First-principles data

LaAlBr6 in Pnna by DFT-r2SCAN -> density 3.15 g/cm³, energy above competing phases 3 meV/atom, cohesive energy 3.73 eV/atom
BiPaPd6 in P4/mmm, tetragonal by DFT-r2SCAN -> bulk modulus 146 GPa